Simulation summary

Formula  System  Method  Remark  Number of the slab's bonds left broken (between the atoms that remain, after relaxing)  Number of new bonds in the slab (between the atoms that remain, after relaxing)
reconstructed clean β-Si3N4(0001)  one impact of a neutral 5 eV O atom, normal incidence, impact line 1.78 Å from a N atom 0.8 Å below the top and 0.46 Å from a Si atom 1.9 Å below the top, slab at 0 K  r2SCAN molecular dynamics  not checked against measurements; one trajectory, not a mean  1  0.00
GaN (0001) bearing three Cl atoms for each four Ga atoms of the top layer  one impact of a neutral 50 eV Ar atom, θi = 0°, b = 1.42 Å from Cl at +1.8 Å and 0.16 Å from Ga at −0.1 Å relative to the top, T_slab = 0 K  PBEsol molecular dynamics  not checked against measurements; one trajectory, not a mean  6  4